Simulation summary

Q: What does LAK on r2SCAN geometries give for an H atom (neighbours Zn at 1.74 Å (which has 4 O), In at 1.86 Å (4 O); nearest O at 2.71 and 2.72 Å) at an O vacancy holding one H (charge +1; as H on metal; the missing O was bonded to 1 In and 2 Zn; nearest metals Zn at 1.8 Å, In at 2.2 Å, Zn at 2.9 Å, Ga at 3.1 Å and Ga at 3.2 Å) in amorphous InGaZnO4 of low density (5.24 g/cm³) (remark: such values missed their lab check, which had only other elements; a learned potential made the glass)?
A: The ²H QCC (C_Q) is 0.053 MHz and the quadrupolar asymmetry is 0.47.